DFT results

Q: What does r²SCAN give for Y3RuIr2 (space group P-3m1)?
A: The states at the Fermi level is 0.36 per eV per atom.

Q: What does r²SCAN give for Sr2Pd6As (space group C2/m)?
A: The states at the Fermi level is 0.51 per eV per atom.

Task: estimate the r2SCAN+rVV10 result for BaPdBi (space group P-6m2).
Answer: states at the Fermi level 0.69 per eV per atom

Q: What does r2SCAN+rVV10 give for SrCaN (space group C2/m)?
A: The states at the Fermi level is 0.28 per eV per atom.

Q: What does r²SCAN give for Sc6NiCu5 (space group Cmmm)?
A: The states at the Fermi level is 0.62 per eV per atom.

Task: estimate the r2SCAN+rVV10 result for Rb2Pu2SnSe6 (space group C2/m).
Answer: states at the Fermi level 0.051 per eV per atom

Task: estimate the r²SCAN result for HgCrIrO6 (space group C2).
Answer: states at the Fermi level 0.14 per eV per atom

Q: What does r²SCAN give for SrIrGaAl3 (space group Pmma)?
A: The states at the Fermi level is 0.27 per eV per atom.

Task: estimate the r²SCAN result for CrPt6Ga (space group P4/mmm).
Answer: states at the Fermi level 1.16 per eV per atom

Task: estimate the r²SCAN result for LaScGe (space group P4/nmm).
Answer: states at the Fermi level 0.59 per eV per atom

Q: What does r²SCAN give for CoPd3 (space group R-3m)?
A: The states at the Fermi level is 0.84 per eV per atom.

Task: estimate the r²SCAN result for Mg2NiSn2 (space group I41/amd).
Answer: states at the Fermi level 0.40 per eV per atom

Q: What does r²SCAN give for ZrAuZn (space group P-6m2)?
A: The states at the Fermi level is 0.53 per eV per atom.

Q: What does r²SCAN give for Hf3NbFe4 (space group P4/mmm)?
A: The states at the Fermi level is 0.49 per eV per atom.

Q: What does r²SCAN give for LaMgCu2Si2 (space group P-3m1)?
A: The states at the Fermi level is 0.37 per eV per atom.

Task: estimate the r²SCAN result for Co5Si (space group C2/m).
Answer: states at the Fermi level 0.65 per eV per atom